Within r2SCAN+rVV10, K2PrSbS4 (C2) is found to have a density of 3.58 g/cm³.
Within r2SCAN+U, KNaNi2O4 (P1) is found to have a shear modulus of 26 GPa and a Young's modulus of 66 GPa.